crystal, symmetry, system, theory, remark, result
TaTi2Sn2Se10, "C2/m, monoclinic", "2D sheet, layer count 2", LDA, "doubtful: the cells may differ in a second way, such as a distortion that only some of them made, so their differences needn't come from the stated change", DOS within ~0.2 eV of EF 0.319 states/eV per atom
Rb4PtAs2, "R-3m, rhombohedral", "P_{As} center, 1 out of 8", r2SCAN, -, unit cell dimension a 5.863 angstrom; lattice parameter c 28.10 angstrom; ⟨dNN⟩ at the dopant site 2.220 angstrom; volume change per atom -0.669 %
AuAg2In, I-4m2, "(100) surface, 8.3 Å film", WC, doubtful: it includes the strain energy of another functional's geometry, surface energy γ 1.1 J/m2
K3CaHP2O8, C2/m, "neutral O vacancy (3-fold site), 30-atom cell, from the pure elements", r2SCAN, -, formation enthalpy 5.1 eV
ordered GaSe0.5S0.5, -, "I_{Se} center in a sheet, 1 out of 8", PET-OMat-S (machine-learned potential), -, substitution energy 0.8 eV
Fe3Pt4Ni, "Pmma, orthorhombic", "Mn_{Fe} center (site 2 of 3), 1 out of 12", r2SCAN, "doubtful: the cells may differ in a second way, such as a distortion that only some of them made, so their differences needn't come from the stated change", unit cell dimension a 8.722 angstrom; cell parameter along the b axis 5.499 angstrom; lattice parameter c 4.597 angstrom; average distance from the dopant site to its 12 nearest neighbors 2.726 angstrom; volume change per atom 0.511 %
La2Pd3CuAl4, "P-4m2, tetragonal", "Li_{Cu} center, 1 out of 4", BEEF-vdW, -, DOS within ~0.4 eV of EF 0.717 states/eV per atom
La3Ga, P63/mmc, -, WC, -, DOS within ~0.4 eV of EF 1.123 states/eV per atom
Pt3SeS5, Cm, "sheet, 2 layers", rVV10, -, calculated E_gap 0.8 eV
Hf3Ti2VN6, "P3m1, trigonal", "Vac_{N}[0] center (site 4 of 6), 48-atom cell, chemical potentials of the pure elements", PBEsol, "doubtful: the cells may differ in a second way, such as a distortion that only some of them made, so their differences needn't come from the stated change", formation enthalpy 3.0 eV
CaAuAl2, "Cmcm, orthorhombic", -, PET-MAD-S 1.6 (machine-learned potential), -, Voigt–Reuss–Hill shear modulus 42.10 GPa; VRH Young's modulus 105.2 GPa; ν_VRH 0.250; longitudinal sound velocity vl (polycrystalline) 4.580 km/s; polycrystalline transverse sound velocity 2.646 km/s; Debye temperature from elastic constants 321.7 K
PtNi3, "R-3m, rhombohedral", -, LDA, -, DOS within ~0.2 eV of EF 1.665 states/eV per atom; mean Fermi velocity ⟨vF⟩ 2.609 10⁵ m/s; spin polarization P close to the Fermi level -76.02 %; maximum local spin moment 0.680 Bohr magnetons
ordered PtS1.5Se0.5, -, "V_{S}[0] center (site 1 of 3) in a sheet, 36-site supercell", HSE06, -, vertical distance between the top and bottom atoms 2.787 angstrom; mean outward relaxation of the nearest neighbours around the defect -0.024 angstrom; largest atomic shift in the host crystal 0.096 angstrom
RbGaSbH, "P3m1, trigonal", "(11-20) facet, 10.9 Å thick film", PBEsol, -, E_vac − E_CBM 2.7 eV
Y4AuCu2Zn, R-3m, -, PET-OMAD-S (machine-learned potential), -, elastic modulus C44 30.50 GPa; ν_VRH 0.311; longitudinal sound velocity vl (polycrystalline) 4.011 km/s; polycrystalline transverse sound velocity 2.102 km/s; Debye temperature from elastic constants 253.0 K
Cu, "C2/m, monoclinic", "Pt_{Cu} center (site 1 of 2), 1 out of 27", WC, -, DOS within ~0.4 eV of EF 0.269 states/eV per atom
La3Sb2S, P-3m1, -, r2SCAN, -, volume 32 A^3/atom
CuMn2GeO6, "R3, rhombohedral", -, r2SCAN, -, volume 10 A^3/atom
SnMoSe4, -, "Te_{Se} center (next to 2 Mo and 1 Sn) in a sheet, 1 out of 24", optB86b-vdW, doubtful: it includes the strain energy of another functional's geometry, substitution energy 0.4 eV
ordered CsSrP0.5As0.5, "P4mm, tetragonal", -, TPSS, -, calculated largest spacing between adjacent energy levels near the Fermi level 1.278 eV; calculated energy gap between occupied and unoccupied states 1.278 eV
BeHgS2, "R3m, rhombohedral", "(11-20) facet, 7.5 Å thick film", HSE06, -, average distance from each atom to its closest neighbor 2.162 angstrom; extent of the slab's atomic coordinates along the surface normal 6.486 angstrom; shortest interatomic distance d_min 2.031 angstrom
SrLaPSe, "R3m, rhombohedral", "Sr_{i}[0] center, 28-atom cell, chemical potentials of the pure elements", HSE06, doubtful: it includes the strain energy of another functional's geometry, formation enthalpy 3.8 eV
LuTlS2, R-3m, "(11-20) surface, 7.7 Å film", PBEsol, -, E_vac − E_CBM 3.2 eV
Ba2SrFeO6, I4/m, -, HSEsol, -, net magnetization 0.4 μ_B/atom